SrNiO3 (P6_3mc, hexagonal), (10-10) face, 18.5 Å slab by SOGGA -> E_vac − E_CBM 2.88 eV
Mg2FeGa3 (P6_3/mmc, hexagonal) by GGA-PBEsol -> magnetization M 0.14 μB/atom
Rb2MoO2S2 (C2/c), (001) surface, 8.4 Å film by HSE -> calculated min. direct gap 3.549 eV
Hf8Co4Cu3Rh (I4/mmm) by PET-OMat-S (machine-learned potential) -> E_form -0.34 eV atom⁻¹
Ca2Ge3O8 (C2/m, monoclinic), (110) face, 5.1 Å slab by LDA -> ionization energy 7.24 eV
CaTi2Ga4 (I4/mmm), (100) surface, 10.2 Å film by GGA-PBEsol -> surface energy σ 1.58 J m-2
Ti4TaRu3Cu2 (Cm), neutral Cu-on-Ru antisite (site 1 of 3), 30-atom cell by r²SCAN+SOC -> DOS near E_F (about ±0.4 eV) 0.661 states/eV per atom
Ti5Sn, (100) thin film, thickness: approx. 8 Å by GGA-PBEsol -> DOS near E_F (about ±0.2 eV) 1.410 states/eV per atom
ScAuIn (P-62m, hexagonal), neutral Va_Sc, 27 atoms per supercell by GGA-PBEsol -> DOS near E_F (about ±0.4 eV) 0.460 states/eV per atom
cubic Laves phase EuPt2, Fe_Pt, sublattice concentration 1/16 by HSEsol (remark: doubtful) -> DOS near E_F (about ±0.4 eV) 0.513 states/eV per atom
Cr4PtRh11 (I4/mmm) by r²SCAN -> cell length a 7.588 Å, cell parameter along the c axis 7.588 Å
InMn2GaO6 (R3), neutral Ga-on-Mn antisite (site 1 of 2), 40-atom cell by GGA-PBEsol -> calculated width of the largest electronic gap close to E_F 0.680 eV, calculated electronic gap between occupied and empty levels 0.000 eV
IrSF, Ni_Ir in a sheet, sublattice concentration 1/12 by r²SCAN -> substitution energy -0.22 eV
VIn2AlO6 (R3, rhombohedral), neutral Va_O (site 2 of 2), supercell size: 40 atoms, reference: pure elements by HSE -> formation energy E_f 4.46 eV
BaIrGa2 (P6_3/mmc, hexagonal), Zn_Ga, sublattice concentration 1/16 by HSE -> DOS near E_F (about ±0.4 eV) 0.529 states/eV per atom
HfTaAg (P4/nmm, tetragonal) by r²SCAN+SOC -> DOS near E_F (about ±0.4 eV) 0.794 states/eV per atom